First-principles data

Within r2SCAN, Ca diffusion via vacancies in orthorhombic ZrSi₂ in Cmcm (on Si's site, paired with a vacancy of Si, axes c < a < b) (remark: not checked against measurements) is found to have a solute-vacancy binding energy (positive if they attract) of 0.96 eV.
Within r2SCAN, Pd diffusion via vacancies in hexagonal MoP in P-6m2 (on Mo's site, paired with a vacancy of Mo) (remark: a structure wasn't relaxed in its final electronic state) is found to have a Bader charge of Pd (at the transition state) of -0.02 e, a magnetic moment of Pd (at the transition state) of 0 μB, a relaxation volume (at the transition state) of 6.8 Å³, a shortest Pd-P distance (at the transition state) of 2.46 Å and a shortest Pd-Mo distance (at the transition state) of 3.18 Å.
Within rev-vdW-DF2, outward diffusion of N at the Si/Ti-terminated Ti5Si3(0001) surface (the most weakly bound atom of an adsorbed layer of 10.4 N atoms/nm² (5 per cell), with the others left on the surface, from its most stable site 2.15 to 4.3 Å deep to that up to 2.15 Å deep) (remark: not checked against measurements; metastable, as a structure with one of the layer's atoms under the surface lies lower; not the effective barrier, as the route passes a lower minimum that would trap the atom) is found to have an energy of the saddle point relative to the starting site (without zero-point energy) of 2.03 eV.
Within r²SCAN+rVV10, Ruddlesden-Popper Sr4Ti3O10 with 2 Sn for Ti in 2 formula units (lowest arrangement found, stress-free, space group Cmce) (remark: not checked against measurements; the Ruddlesden-Popper cell can't hold tilts that may lower it; functionals give different space groups) is found to have a calculated band gap of 2.38 eV.
the dissociation of adsorbed SiF₄ into adsorbed SiF₃ and F on Pt(111) was studied in rev-vdW-DF2 (remark: this method missed its lab check), where its activation barrier from the adsorbed reactant equals 1.13 eV and its energy of the transition state relative to the gas-phase reactant equals 0.91 eV.
Within r²SCAN+rVV10, O₂(ads) on clean Au(111) (coverage 0.86 per nm², intact) (remark: the real surface's reconstruction is left out) is found to have a shortest nonbonded distance from adsorbate O to surface Au of 3.17 Å and a largest change in O-O bond length on adsorption of 0.003 Å.
the gas-phase dissociation CoCp(CO)(OH2)⁺ → CoCp(CO)⁺ + H2O was studied in ωB97M-V//ωB97X-D3(BJ) (remark: not checked against measurements; a ground state's spin is unsure), where its dissociation energy at 0 K equals 1.37 eV.
Rh(CH₂CHCH₂)₃* on CO-precovered Rh(211), 7.3 CO nm⁻² (1.78 nm² cell) was studied in optB88-vdW//rev-vdW-DF2 (remark: the same calculation in rev-vdW-DF2 missed its lab check on clean surfaces; an adsorbed state may be short-lived; it may split as it lands; it binds differently on the clean surface), where its change in adsorption energy from the clean surface (positive if weaker) equals 1.66 eV.
An O atom (bonded to 3 Hf at 2.03 to 2.16 Å; 4.6 Å from the defect's centre; 4.4 Å into the amorphous HfO2 from the interface) at a Si dangling bond (backed by three Si) with added O (charge -1; 0.1 Å into the amorphous HfO2 from the interface) in a stack of HfO2 on Si(001) was studied in PBEsol ΔSCF on HSE06 geometries (remark: atoms' shifts narrowly missed their lab check; one small model of the interface), where its core-level O 1s binding-energy shift (relative to the mean line inside the amorphous HfO2 without the defect) equals -0.55 eV, its initial-state part of the O 1s shift (relative to the mean line inside the amorphous HfO2 without the defect) equals -0.42 eV and its final-state (screening) part of the O 1s shift (relative to the mean line inside the amorphous HfO2 without the defect) equals -0.13 eV.
Within HSE06, the H-decorated V_O near the interface between amorphous SiO₂ and the (-201) face of β-Ga₂O₃ (1.0 Å into the β-Ga2O3 from interface 1) (remark: one site in one model; a metastable level; the passivant doesn't stay bonded at the defect; the defect moves or rebonds away from this site; a nearby site is lower; a lower state of another sort isn't counted; includes a wider rearrangement of the stack; its depth differs with its charge; this method missed its lab check) is found to have a transition level above valence band of β-Ga2O3 (+3/+2) of 2.71 eV.
Within HSE06, Mg on C's site next to Sn on C's site in C in Fd-3m (in its lowest form at each charge) is found to have a transition level above valence band (+1/0) of 0.77 eV, a pressure coefficient of the transition level's height above the valence band (+1/0) of 2 meV/GPa and a pressure coefficient of the transition level's depth below the conduction band (+1/0) of 4 meV/GPa.
Within RPBE//r²SCAN+rVV10, the etch step *RuI + *I → RuI2(g) (the Ru is an adatom, and takes I from the terrace) on Ru(0001) with 4.0 I/nm² on the terrace (1.01 nm² cell) (remark: not checked against measurements; its electronic state is in doubt; the open-shell product is less sure) is found to have an overall barrier (largest rise from any state to a later one, desorption included) of 3.75 eV.
A surface Al atom (bonded to 2 F and 3 O; 1.1 Å below the adsorbate-free surface's top heavy atom) beside reacted CH2 (turned into CH2F (with F from the slab, on Al)) on fluorinated α-Al2O3(0001), with 15.3 bridging F per nm² (coverage 0.73 per nm²) was studied in PBEsol ΔSCF on r²SCAN+rVV10 geometries (remark: its lab check passed, but had no case like this; its calibration, in a metal, may not carry over; other products may be lower), where its core-level Al 2p3/2 binding energy (from the vacuum level of the adsorbate-free surface, calibrated to one measured line) equals 81.45 eV.
An O atom (bonded to 2 Ga and 1 Zn; 2.56 Å from the defect) at interstitial H (charge -1; as H on metal; nearest metals Ga at 1.7 Å, Zn at 1.8 Å, Ga at 2.8 Å, Ga at 3.0 Å and Ga at 3.1 Å) in non-crystalline In–Ga–Zn oxide with [In]:[Ga]:[Zn] = 1:4:1 was studied in LAK on r²SCAN geometries (remark: such values missed their lab check; a learned potential made the glass; usually not the lowest form at this charge; the sign means little, as η is near 1), where its quadrupole coupling C_Q of ¹⁷O equals 4.88 MHz.
dissociative ionization of gaseous AlCl₂(OCH₂CF₃) by electron impact to give rearranged AlCl(OCH₂CF₃)⁺, neutral Cl and 2 outgoing electrons was studied in CCSD(T)//ωB97X-D3(BJ) (remark: not checked against measurements), where its thermochemical threshold energy at 0 K equals 11.75 eV.
Co_i in amorphous Ta₃N₅ (charge +2, Fermi level at mid-gap, mean over cells' lowest sites) was studied in r2SCAN (remark: not checked against measurements; a learned potential made the glass; the glass settled further in some cells), where its solution energy (against bulk Co) equals -0.97 eV and its solution energy (against a free Co atom) equals -5.59 eV.